DFT results

crystal	space group	case	theory	result
ZrSnSe3Te	P3m1, #156	Bi at the Sn position (Bi_Sn), 1 in 4	r2SCAN meta-GGA	density of electronic states g(E) within roughly 0.4 eV on either side of the Fermi level 0.197 states/eV per atom
rock-salt scandium monoselenide (001)	-	8.1 Å film	DFT (PBE)	density of electronic states g(E) within roughly 0.2 eV on either side of the Fermi level 0.536 states/eV per atom
TiZrN2	P4/mmm, #123	neutral N vacancy (V_N) (next to 2 Ti and 4 Zr), 32-atom cell	r2SCAN meta-GGA	density of electronic states g(E) within roughly 0.4 eV on either side of the Fermi level 0.436 states/eV per atom
MgZnI4	P2/m, #10	freestanding sheet, 2 layers	r²SCAN+D3(BJ)	harmonic mean of the directional hole effective masses 0.525 m₀
LiCu2Sn (10-10)	P63/mmc, #194	3.6 Å film	DFT-LDA	work function 4.59 eV
wurtzite aluminium phosphide (11-20)	-	11.6 Å film	DFT (PBEsol)	VBM depth below vacuum 5.78 eV
WC-type molybdenum phosphide (11-20)	-	8.0 Å film	DFT (PBEsol)	density of electronic states g(E) within roughly 0.2 eV on either side of the Fermi level 0.917 states/eV per atom
Mn3PdTe4	C2/m	Li substituting for Mn (next to 2 Mn and 6 Te), 1 in 12	DFT (PBE)	substitution energy -1.40 eV